First-principles data

PBEsol on HSE06 geometries run on wurtzite GaN (P63mc), F on N's site next to Zn on Ga's site, charge 0, spin 1/2, about C1 symmetry, nucleus: Ga with 3 N at 1.95 to 1.96 Å, with the most spin (remark: this charge is never the stable one; the isotropic part lacks core polarization) finished: ⁶⁹Ga isotropic hyperfine coupling = 1816 MHz, anisotropic part (A∥ − a_iso)/2 of the ⁶⁹Ga hyperfine interaction = 71.9 MHz